DFT results

| Compound | System | Theory | Sc–O_LG distance (LG: leaving group) [Å] | Modulus of the imaginary frequency ω_i [cm^-1] | Scandium–fluorine separation along the forming bond [Å] | Angle between the forming bond and the leaving-group bond [°] |
|---|---|---|---|---|---|---|
| first TS of the aqueous ScF₂(H₂O)-OSc(OH)₂(H₂O) + HF reaction (Sc-O bond breaking, cluster model of Sc₂O₃) | 3 further explicit waters, etchant at 1 mol/L, a path on which the metal first binds the new group; at this point: Sc-F forms | B3LYP-D4/C-PCM | 2.078 | 114 | 2.929 | 88 |
| the first transition state in the aqueous cleavage of the Sc-O bond of Sc(OH)2(H2O)-OSc(OH)2(H2O) (a cluster model of Sc2O3) by HF | 3 further explicit waters, etchant at 1 mol/L, a path on which the metal first binds the new group; at this point: Sc-F forms | B3LYP-D4/C-PCM | 2.093 | 94 | 3.007 | 85 |